Simulation summary

Compound & Symmetry & Method & Result \\
\hline
tetragonal Y2Pd2In & P4/mbm, #127 & r2SCAN meta-GGA & vF (rms) 4.52 10⁵ m/s \\
tetragonal Zr4NbZn3 & P4/mmm, #123 & r2SCAN meta-GGA & vF (rms) 3.60 10⁵ m/s; plasma frequency ωp along a 4.24 eV; ħω_p,b 4.24 eV; ωp,c 2.27 eV \\
cubic HfTa3C4 & Pm-3m, #221 & r2SCAN meta-GGA & vF (rms) 9.28 10⁵ m/s; plasma frequency ωp along a 7.35 eV; ħω_p,b 7.35 eV; ωp,c 7.35 eV \\
Sr2Si3 & Cmcm & r2SCAN meta-GGA & vF (rms) 5.01 10⁵ m/s; plasma frequency ωp along a 2.13 eV; ħω_p,b 1.49 eV; ωp,c 5.19 eV \\
orthorhombic Zr4CN & Imma, #74 & r2SCAN meta-GGA & vF (rms) 4.05 10⁵ m/s; plasma frequency ωp along a 3.26 eV; ħω_p,b 3.18 eV; ωp,c 3.13 eV \\
orthorhombic Y4Sb3Se & Cmmm, #65 & r2SCAN meta-GGA & vF (rms) 7.54 10⁵ m/s; plasma frequency ωp along a 3.55 eV; ħω_p,b 3.59 eV; ωp,c 3.58 eV \\
C15 HfNi2 & Fd-3m, #227 & r2SCAN meta-GGA & vF (rms) 2.95 10⁵ m/s; plasma frequency ωp along a 3.12 eV; ħω_p,b 3.12 eV; ωp,c 3.12 eV \\
monoclinic Pd5Ge & C2/m, #12 & r2SCAN meta-GGA & vF (rms) 3.78 10⁵ m/s; plasma frequency ωp along a 3.49 eV; ħω_p,b 3.36 eV; ωp,c 3.82 eV \\
trigonal Ti3Ni4Al2 & P-3m1, #164 & r2SCAN meta-GGA & vF (rms) 1.68 10⁵ m/s; plasma frequency ωp along a 2.28 eV; ħω_p,b 2.28 eV; ωp,c 2.31 eV \\
TaAu3 & Pm-3m & r2SCAN meta-GGA & vF (rms) 2.03 10⁵ m/s; plasma frequency ωp along a 2.46 eV; ħω_p,b 2.46 eV; ωp,c 2.46 eV \\
SnTaS2 & P63/mmc & r2SCAN meta-GGA & vF (rms) 8.24 10⁵ m/s; plasma frequency ωp along a 5.01 eV; ħω_p,b 5.01 eV; ωp,c 2.52 eV \\
C40 NbGe2 & - & r2SCAN meta-GGA & vF (rms) 3.81 10⁵ m/s; plasma frequency ωp along a 3.29 eV; ħω_p,b 3.29 eV; ωp,c 3.71 eV \\
cubic ScNi4Sn & F-43m, #216 & r2SCAN meta-GGA & vF (rms) 2.66 10⁵ m/s; plasma frequency ωp along a 2.97 eV; ħω_p,b 2.97 eV; ωp,c 2.97 eV \\
orthorhombic Hf2PtN & Cmcm, #63 & r2SCAN meta-GGA & vF (rms) 4.04 10⁵ m/s; plasma frequency ωp along a 5.04 eV; ħω_p,b 3.00 eV; ωp,c 4.17 eV \\
monoclinic Sr2CuIn3 & Cm, #8 & r2SCAN meta-GGA & vF (rms) 4.37 10⁵ m/s; plasma frequency ωp along a 3.05 eV; ħω_p,b 4.09 eV; ωp,c 2.75 eV \\
monoclinic Pd4Au3 & C2/m, #12 & r2SCAN meta-GGA & vF (rms) 3.42 10⁵ m/s; plasma frequency ωp along a 4.61 eV; ħω_p,b 5.00 eV; ωp,c 4.52 eV \\
rhombohedral YHf3N4 & R-3m, #166 & r2SCAN meta-GGA & vF (rms) 9.08 10⁵ m/s; plasma frequency ωp along a 7.11 eV; ħω_p,b 7.11 eV; ωp,c 6.49 eV \\
orthorhombic Y2Zn3 & Cmcm, #63 & r2SCAN meta-GGA & vF (rms) 4.36 10⁵ m/s; plasma frequency ωp along a 4.91 eV; ħω_p,b 2.66 eV; ωp,c 3.88 eV \\
Co4ZnSi3 & R3 & r2SCAN meta-GGA & vF (rms) 1.92 10⁵ m/s; plasma frequency ωp along a 1.36 eV; ħω_p,b 1.36 eV; ωp,c 1.55 eV \\
cubic BaPtSi & P213, #198 & r2SCAN meta-GGA & vF (rms) 5.34 10⁵ m/s; plasma frequency ωp along a 2.49 eV; ħω_p,b 2.49 eV; ωp,c 2.49 eV \\
Ta2S & Pbcm & r2SCAN meta-GGA & vF (rms) 2.34 10⁵ m/s; plasma frequency ωp along a 1.51 eV; ħω_p,b 1.94 eV; ωp,c 1.32 eV \\
tetragonal CoGa4Al & I4/mcm, #140 & r2SCAN meta-GGA & vF (rms) 3.62 10⁵ m/s; plasma frequency ωp along a 2.79 eV; ħω_p,b 2.79 eV; ωp,c 3.22 eV \\
Ni3RhGa4 & R3 & r2SCAN meta-GGA & vF (rms) 3.74 10⁵ m/s; plasma frequency ωp along a 3.91 eV; ħω_p,b 3.91 eV; ωp,c 4.32 eV \\
orthorhombic ScTi2N2 & Immm, #71 & r2SCAN meta-GGA & vF (rms) 3.76 10⁵ m/s; plasma frequency ωp along a 4.27 eV; ħω_p,b 3.83 eV; ωp,c 3.77 eV \\